{"compound": "niobium metal", "system": "(001) slab, thickness ~10 Å, Ta replacing the outermost Nb atoms", "method": "DFT (r2SCAN)", "D(E) averaged from about 0.2 eV below to about 0.2 eV above EF [states/eV per atom]": 0.810}
{"compound": "Hf₄C₃N", "space_group": "Pm3̄m", "system": "point defect P(C), 1 in every 12 substituted", "method": "DFT (PBE)", "unit cell dimension a [angstrom]": 4.661, "average of the 6 shortest interatomic distances from the doping site [angstrom]": 2.452, "volume change per atom [%]": 2.731}
{"compound": "WMoPt₃Al₇", "space_group": "P312", "system": "point defect Ga(Pt) (site 2 of 3), 16.7% Ga doping", "method": "rev-vdW-DF2", "D(E) averaged from about 0.4 eV below to about 0.4 eV above EF [states/eV per atom]": 0.480}
{"compound": "dhcp Co", "space_group": "P63/mmc", "system": "(0001) surface, 9.9 Å film", "method": "MEAM (force field)", "surface energy σ [J/m^2]": 2.10, "observed": "Co (Fm-3m): mean surface energy 2.282 J/m² (high temperature, near melting point)"}
{"compound": "TiSiN₂O", "space_group": "Cm", "method": "DFT (PBEsol)", "ΔEf [eV atom⁻¹]": -1.81}
{"compound": "Ti₂GaAl", "space_group": "Pmmm", "system": "(110) slab, 4.6 Å thin film", "method": "DFT (PBEsol)", "remark": "doubtful: it includes the strain energy of another functional's geometry", "surface energy σ [J/m^2]": 1.88}
{"compound": "YScN₂", "space_group": "P4/mmm", "method": "PET-OMAD-S (machine-learned potential)", "volume [A^3/atom]": 12.8}
{"compound": "Mg6SiSn2", "space_group": "Immm", "method": "LAK", "remark": "doubtful: it includes the strain energy of another functional's geometry", "ΔEf [eV atom⁻¹]": -0.10}